First-principles data

At the HSE06 level, the Na2FrAsS4(100) surface (No. 121) (film thickness 7.2 Å) shows an ionization potential of 6.1 eV. According to MS2, AuCo2Zr3 (No. 123) has a total magnetic moment per atom of 0.4 Bohr magnetons per atom. According to rVV10, a tungsten substitutional on vanadium (next to 6 S) in VMoS3Se (No. 156) (substitution level 1/6) (remark: doubtful) has a total magnetization of the cell of 3.12 μ_B. At the optB88-vdW level, Bi substituting for As (next to 4 Ga) in In2Ga2BAs5 (I-4m2) (1 in 25) (remark: doubtful: it includes the strain energy of another functional's geometry) shows a ΔE_sub of 1.1 eV. According to HSEsol, a slab cut parallel to the (110) plane of SnZr8 (slab thickness ca. 14 Å, Miller indices {100} in the underlying cubic lattice, Ti substitution at the outermost Zr positions) has a total magnetic moment per atom of 0.7 Bohr magnetons per atom. According to MACE-MPA-0 (machine-learned potential), a neutral platinum-on-silicon antisite defect in PtTiSi (No. 186) (36-atom supercell, elemental reference states) has an E_f of 0.7 eV. According to PBEsol+U, the Zn2MgN2(10-11) surface (No. 164) (film thickness 12.8 Å) has an EA of 3.4 eV. At the BLYP level, the Zn2NiRh(110) surface (No. 225) (film thickness 8.2 Å) shows a vacuum work function of 3.9 eV. According to HISS, the ordered Sn0.5Ge0.5Se0.5Te0.5(010) surface (No. 160) (film thickness 8.3 Å) has an EA of 3.9 eV. According to PBEsol+DMFT, Nb5Ta2 (No. 139) has a maximum PM-phase persistent d-shell moment of 0.144 μ_B, a largest unscreened (instantaneous) d-shell local moment of 1.747 μ_B and a QP mass enhancement of 1.089. At the rev-vdW-DF2 level, the IrHf2Si2(100) surface (No. 127) (film thickness 9.3 Å) (remark: doubtful) shows an average DOS within approximately ±0.2 eV of the Fermi level of 0.368 states/eV per atom. According to PBEsol, the (0001) surface of Mg3Bi2 (R-3c) (11.5 Å film) has an EA of 4.6 eV.